Simulation summary

Within DFT (PBEsol), Cu2MgSiTeS3 (Pmn21) (remark: doubtful) is found to have a hole eff. mass (directional harmonic avg.) of 0.655 mₑ.
inverse Heusler CoMn2Ge(110) surface (F-43m) (6.0 Å film) was studied in r2SCAN meta-GGA (remark: doubtful), where its E_vac − E_F equals 4.55 eV.
Within r2SCAN meta-GGA, InZr7 (Fm-3m) is found to have a lattice constant a of 9.026 Å.
An As-for-S substitution (As_{S}) (site 1 of 6) in MoWNbS6 (P3m1) (1 in 24) was studied in vdW-DF2 (remark: doubtful: it includes the strain energy of another functional's geometry), where its substitutional energy equals 2.61 eV.
Within DFT (PBEsol), InScO(10-11) surface (R-3m) (11.8 Å film) is found to have an E_surf of 0.85 J m-2.
CrB-type NbB was studied in r2SCAN meta-GGA, where its electronic DOS in a window of about ±0.4 eV centered on the Fermi energy equals 0.230 states/eV per atom.
YAsS (Pnma) was studied in DFT (PBEsol), where its calculated bandgap energy equals 0.00 eV.
Within DFT (PBEsol), Ni5As(110) surface (C2/m) (8.1 Å film) is found to have an E_vac − E_F of 5.04 eV.
Ni2CoFe9Mn3 (Cm) was studied in HSEsol, where its total magnetic moment per atom equals 2.58 μ_B/atom.
Li substituting for Cu (site 1 of 3) in Mg2HfCu9 (R-3m) (1 in 36) was studied in r2SCAN meta-GGA, where its electronic DOS in a window of about ±0.4 eV centered on the Fermi energy equals 0.471 states/eV per atom.
Within DFT (PBEsol), Y4Mg6Si3Ge (P1) is found to have a formation energy per atom of -0.50 eV per atom.
SnCd2GeP4(100) surface (I-4) (5.8 Å film) was studied in r2SCAN meta-GGA, where its E_surf equals 0.69 J m-2.
Within r2SCAN+rVV10, a neutral C-site vacancy (V_{C}) in AuMn4C2As (P-6m2) (32-atom cell, from the pure elements) is found to have a ΔE_f of 0.56 eV.
Within SevenNet-0 (machine-learned potential), IrY2LaO7 (Cmcm) is found to have a mean atomic volume of 13.6 Å³/atom.
Within r2SCAN meta-GGA, V4SiSb2(101) surface (I4/mcm) (8.4 Å film) is found to have an E_surf of 1.60 J m-2.
Within DFT-LDA, CdAs2(001) surface (P41212) (20.6 Å film) is found to have an electron affinity (EA) of 3.99 eV.
Within r2SCAN meta-GGA, Ba3SiS2O3 (R3m) is found to have an optical absorption threshold at 10 per micron of 3.840 eV, a power reflection coefficient at 589 nm of 12.18 %, a real part of the complex refractive index at 589 nm of 2.072, an absorption index k at 589 nm of 0.000, a real part of the complex refractive index at 193 nm of 2.438 and an absorption index k at 193 nm of 0.693.
Al2ZnW(100) surface (I-4m2) (7.4 Å film) was studied in HSEsol, where its E_vac − E_F equals 4.24 eV.
Within r2SCAN+SOC, Nb3Si2 (P4/mbm) is found to have an electronic DOS in a window of about ±0.2 eV centered on the Fermi energy of 0.598 states/eV per atom.
La3GeN(100) surface (P4/mbm) (3.5 Å film) was studied in r2SCAN meta-GGA, where its electronic DOS in a window of about ±0.2 eV centered on the Fermi energy equals 1.445 states/eV per atom.
Within MACE-MPA-0 (machine-learned potential), a neutral Ti vacancy (14-fold site) in Ti4GaC2 (Cmcm) (42-atom cell, from the pure elements) is found to have a ΔE_f of 3.49 eV.
Within TASK, a S-for-As substitution (S_{As}) (site 2 of 2) in Al5As4Sb (Cm) (1 in 12) is found to have a calculated widest band gap in the vicinity of the Fermi level of 1.553 eV and a calculated energy of the lowest unoccupied state relative to the highest occupied state of 0.000 eV.
A free-standing 2D crystal of HgSe (Pnma) (3 layers) was studied in HSE06+D3, where its calculated smallest direct gap equals 1.179 eV and its hole eff. mass (directional harmonic avg.) equals 0.214 mₑ. Measurements on bulk HgSe (F-43m) find a band gap of 0.0 eV (zero-gap material).
A Li-for-Si substitution (Li_{Si}) in CsCl-type CoSi (1 in 16) was studied in HSE06 hybrid DFT (remark: doubtful), where its substitutional energy equals -1.68 eV.